First-principles data

[PBEsol] AgSbSn2 in P4/mmm: lowest optical phonon at the zone centre (negative if imaginary) = 14.49 cm⁻¹
[HSE06] BaMg3La2 in P4/mmm: lowest optical phonon at the zone centre (negative if imaginary) = 56.40 cm⁻¹
[r2SCAN] CrMnCoSi in F-43m (remark: doubtful: the run may have ended in a false, metastable or unconverged electronic or spin state): lowest optical phonon at the zone centre (negative if imaginary) = 183.8 cm⁻¹
[PBEsol] Ni4BC in P4/mmm, on the lattice of Ag4BC: lowest optical phonon at the zone centre (negative if imaginary) = -280.6 cm⁻¹
[PBEsol] Nb2WVC4 in P3m1: lowest optical phonon at the zone centre (negative if imaginary) = 79.28 cm⁻¹, resistivity from phonons at 300 K (in the basal plane) = 43.22 μΩ cm, resistivity from phonons at 300 K (along c) = 144.1 μΩ cm, electron-phonon coupling constant λ = 1.055, electrons' mean free path at 300 K = 1.827 nm
[r2SCAN+rVV10] ZrMn2S6 in P-3m1: lowest optical phonon at the zone centre (negative if imaginary) = 28.34 cm⁻¹
[r2SCAN] BaCaCdP2 in Cmc21: lowest optical phonon at the zone centre (negative if imaginary) = 63.89 cm⁻¹, mean lattice thermal conductivity at 300 K = 2.675 W/(m K), mean lattice thermal conductivity at 300 K with a single isotope of each element = 2.697 W/(m K)
[PBEsol] Hf2Mn3Ga in R-3m, +1% isotropic strain within the (0001) plane: lowest optical phonon at the zone centre (negative if imaginary) = 102.3 cm⁻¹
[HISS] ScHf2Ir3 in P4/mmm: lowest optical phonon at the zone centre (negative if imaginary) = 64.03 cm⁻¹
[HSE06] AgNi3Al4 in Cmmm: lowest optical phonon at the zone centre (negative if imaginary) = 103.0 cm⁻¹
[r2SCAN] HgZn3Se2Te2 in Pm: lowest optical phonon at the zone centre (negative if imaginary) = 24.88 cm⁻¹
[PBEsol] MoAlB4 in P6/mmm: lowest optical phonon at the zone centre (negative if imaginary) = 143.2 cm⁻¹, resistivity from phonons at 300 K (in the basal plane) = 25.52 μΩ cm, resistivity from phonons at 300 K (along c) = 20.73 μΩ cm, electron-phonon coupling constant λ = 0.894, electrons' mean free path at 300 K = 4.486 nm